Computed values

* one Mo atom on free-standing monolayer h-BN with a single N vacancy, at the transition state for passing through: r2SCAN+rVV10 h above the central plane of the sheet 0.64 Å, Bader charge on the Mo atom 0.84 e, Hirshfeld spin moment of Mo 1.19 μ_B, total spin magnetic moment 1 μ_B, shortest Mo–B interatomic distance 1.92 Å, shortest Mo–N interatomic distance 1.97 Å
* beta-MoSi2 (space group P6222), P on Si's site: DD-RSH-CAM + a hydrogenic model with r2SCAN's band mass (remark: an unsure finite-size correction; this method missed its lab check) (+/0) donor level above the valence band 0.36 eV, donor ionization energy (+/0) 0.00 eV